First-principles data

When Na on Al's site in alpha-Al2O3 in R-3c (net spin 2 μB at charge 0 and 1 μB at charge -1) is calculated with DFT-r2SCAN (remark: less sure for a partly filled level; from an extrapolated curve; such values missed their lab check), the relaxation energy (charge 0, from the geometry of charge -1) is 0.55 eV and the Huang Rhys factor (charge 0, from the geometry of charge -1) is 7.5.
We ran DFT-r2SCAN on P at the Si position (PSi) in sinoite (disilicon dinitride oxide) (net spin 0 μB at charge -1 and 1 μB at charge -2) (remark: it has rearranged away from the named sites; one charge is never the lowest (negative U); such values missed their lab check) and found that its relaxation energy (charge -1, from the geometry of charge -2) is 2.28 eV, its Huang Rhys factor (charge -1, from the geometry of charge -2) is 39, its effective phonon energy (charge -1, along the -1/-2 configuration coordinate) is 55 meV, its effective phonon energy (charge -2, along the -1/-2 configuration coordinate) is 26 meV and its emission width at 0 K (hole capture at charge -2) is 0.56 eV.
We ran HISS on Sn on Hf's site next to interstitial H in monoclinic HfO2 in P21/c (net spin 1 μB at charge 0 and 0 μB at charge -1, in a metastable form at charge -1) (remark: one charge is never the lowest (negative U); such values missed their lab check) and found that its relaxation energy (charge 0, from the geometry of charge -1) is 1.33 eV, its Huang Rhys factor (charge 0, from the geometry of charge -1) is 25, its effective phonon energy (charge 0, along the 0/-1 configuration coordinate) is 48 meV, its relaxation energy (charge -1, from the geometry of charge 0) is 1.27 eV, its Huang Rhys factor (charge -1, from the geometry of charge 0) is 26 and its effective phonon energy (charge -1, along the 0/-1 configuration coordinate) is 44 meV.
When a N interstitial (Nᵢ) in bixbyite indium(III) oxide (net spin 1 μB at charge +2 and 2 μB at charge +1) is calculated with HISS (remark: from an extrapolated curve; such values missed their lab check), the relaxation energy (charge +1, from the geometry of charge +2) is 3.74 eV.
When Zn at the Al position adjacent to an Al vacancy defect (ZnAl–VAl) in wurtzite aluminum nitride in P6₃mc, no. 186 (net spin 2 μB at charge 0 and 3 μB at charge -1) is calculated with HISS (remark: the spin is unsure; may be a broken-symmetry spin state; such values missed their lab check), the relaxation energy (charge 0, from the geometry of charge -1) is 0.84 eV, the Huang Rhys factor (charge 0, from the geometry of charge -1) is 13, the effective phonon energy (charge 0, along the 0/-1 configuration coordinate) is 57 meV, the relaxation energy (charge -1, from the geometry of charge 0) is 0.66 eV, the Huang Rhys factor (charge -1, from the geometry of charge 0) is 9.8 and the effective phonon energy (charge -1, along the 0/-1 configuration coordinate) is 57 meV.
When a W vacancy defect (VW) in 2H-tungsten disulphide in P6₃/mmc, no. 194 (net spin 1 μB at charge -1 and 2 μB at charge -2) is calculated with HISS (remark: the spin is unsure; an unsure charge correction; such values missed their lab check), the relaxation energy (charge -1, from the geometry of charge -2) is 0.07 eV, the Huang Rhys factor (charge -1, from the geometry of charge -2) is 3.4, the effective phonon energy (charge -1, along the -1/-2 configuration coordinate) is 20 meV, the relaxation energy (charge -2, from the geometry of charge -1) is 0.06 eV, the Huang Rhys factor (charge -2, from the geometry of charge -1) is 3.4 and the effective phonon energy (charge -2, along the -1/-2 configuration coordinate) is 18 meV.
We ran HISS on Sb at the Hf position (SbHf) in HZO (HfZrO₄) in Pc, no. 7 (net spin 0 μB at charge -3 and 1 μB at charge -4, in a metastable form at charge -4) (remark: one charge is never the lowest (negative U); the same atoms are lower as another defect; such values missed their lab check) and found that its relaxation energy (charge -3, from the geometry of charge -4) is 1.68 eV, its Huang Rhys factor (charge -3, from the geometry of charge -4) is 53, its effective phonon energy (charge -3, along the -3/-4 configuration coordinate) is 28 meV and its effective phonon energy (charge -4, along the -3/-4 configuration coordinate) is 26 meV.
We ran DFT-HSE06 on O on N's site next to interstitial H in beta-Si3N4 in P63/m (on the N site with 3 Si neighbours at a mean 1.73 Å, net spin 0 μB at charge +2 and 1 μB at charge +1) (remark: one charge is never the lowest (negative U); the pair isn't bound at some charges; such values missed their lab check) and found that its relaxation energy (charge +2, from the geometry of charge +1) is 2.08 eV, its Huang Rhys factor (charge +2, from the geometry of charge +1) is 36, its effective phonon energy (charge +2, along the +2/+1 configuration coordinate) is 55 meV, its effective phonon energy (charge +1, along the +2/+1 configuration coordinate) is 41 meV and its emission width at 0 K (hole capture at charge +1) is 0.63 eV.